Simulation summary

Formula; Space group; System; Method; Remark; Result
B2 TiRu; -; substitutional Sc on the Ru site (Sc_Ru), with 6.25% scandium; r2SCAN; -; "unit-cell edge length a 3.084 Å; average of the 8 shortest interatomic distances from the doping site 2.755 Å; per-atom volume change ΔV/V0 1.759 %"
Cu₄Al₂InBS₈; C2; -; rMS-RPBEl; -; median energy of optical excitations 5.995 eV
(110) Heusler ZrCo₂Al surface; -; film thickness 10.6 Å; PBEsol; -; calculated electronic band gap 0.0 eV
TiSn₄S₉Se; P1; neutral S vacancy (V_S) (site 6 of 9), 30-atom supercell, elemental reference states; LDA; doubtful: it includes the strain energy of another functional's geometry; defect formation energy 1.9 eV
(100) TaMoO₄ surface; I4₁md; film thickness 10.3 Å; r2SCAN; -; WF 4.2 eV
(100) TaCo₂Al₅ surface; I4/mmm; film thickness 5.8 Å; r2SCAN+rVV10; doubtful; spin polarization near EF -13.04 %
Al₂MoW₄; R-3m; -; HSE06; -; calculated electronic band gap 0.0 eV
Sc3N2; P-3m1; C substituting for N, 1 in 14; PBEsol; -; energy of substitution 2.7 eV
Cu₆Zn; R-3; substitutional Cd on the Zn site (Cd_Zn), 1-in-4 replacement; r2SCAN; -; mean density of states in a window of roughly ±0.4 eV centred on EF 0.289 states/eV per atom
(11-20) MgLaPdAg surface; R3m; film thickness 4.6 Å; r2SCAN+rVV10; -; WF 3.1 eV
In3Al3As2Sb4; Cm; -; MACE-MPA-0 (machine-learned potential); -; "GH 20.20 GPa; aggregate Young's modulus Y (VRH) 52.87 GPa; Poisson's ratio (Hill) 0.308; Vickers hardness (empirical model) 3.051 GPa"
FeCo5Ga6; Immm; -; PBEsol; -; average volume per atom 11 Å³ per atom
(11-20) C40 TaGe₂ surface; -; film thickness 4.1 Å; r2SCAN; -; surface formation energy 1.4 J/m^2
CaAl2O4; P21/m; P substituting for O (site 2 of 4), 12.5% P; GAM; doubtful; "net magnetic moment of the simulation cell (spin only) 0.143 Bohr magnetons; highest spin magnetic moment among all atomic sites 0.050 Bohr magnetons"
Sc₃Cu₂Ga₃; Cmcm; substitutional Lu on the Sc site (Lu_Sc) (next to 4 Cu, 7 Ga and 4 Sc), 1-in-18 replacement; HSE06; -; mean density of states in a window of roughly ±0.4 eV centred on EF 0.422 states/eV per atom
Ac2MnNiO6; C2/m; neutral Ni vacancy, 40-atom cell, from the pure elements; PBEsol; -; defect formation energy 1.9 eV
SnNb₂MoS₈; P3m1; substitutional Sb on the Nb site (Sb_Nb) (site 2 of 2), 1-in-6 replacement; HSE06+D3(BJ); doubtful; net magnetic moment of the simulation cell (spin only) 3.859 Bohr magnetons
MgNi₂Al; Fm-3m; -; LDA; doubtful: it includes the strain energy of another functional's geometry; heat of formation -0.4 eV/atom
Sc₄Ru₂ZnGa; R-3m; substitutional Ag on the Zn site (Ag_Zn), 1-in-4 replacement; HSE06; doubtful: it includes the strain energy of another functional's geometry; energy of substitution 0.3 eV
(001) ZrPdSb surface; Pnma; film thickness 15.8 Å; r2SCAN+SOC; -; mean density of states in a window of roughly ±0.2 eV centred on EF 0.532 states/eV per atom
Ba5GaSi2; I4/mcm; neutral Si interstitial, 32-atom cell, from the pure elements; vdW-DF3-opt2; doubtful: it includes the strain energy of another functional's geometry; defect formation energy 0.1 eV
FePd₄Co₂Pt₂; C2/m; -; r2SCAN; doubtful: it includes the strain energy of another functional's geometry; energy of mixing ΔE_mix (reference states: FePd₄Pt₄ and FePd₄Co₄, both in space group C2/m) -11.97 meV/atom
TiMo₅IrAg; Pmm2; neutral Mo vacancy (V_Mo) (site 1 of 3), 32-atom supercell, elemental reference states; HSE06; doubtful: it includes the strain energy of another functional's geometry; defect formation energy 2.2 eV
K2NaFeO3; Cmme; S substituting for O (next to 1 Fe), 1 in 12; PBEsol; -; "net magnetic moment of the simulation cell (spin only) 0.000 Bohr magnetons; highest spin magnetic moment among all atomic sites 3.394 Bohr magnetons"